Simulation summary

Compound	Functional	Remark	Work function of the parted electrode [eV]	Unrelaxed work of separation [J/m²]
NiZr on amorphous Al2O3	DFT (r2SCAN)	a learned potential made the glass	3.41	3.00
Sn on amorphous ZrO2	DFT (r2SCAN)	a learned potential made the glass	4.19	0.521
Pt3Si/amorphous hafnium oxide interface	DFT (r2SCAN)	a learned potential made the glass	5.17	1.39
Pt3V/amorphous hafnium oxide interface	DFT (r2SCAN)	a learned potential made the glass	4.75	2.09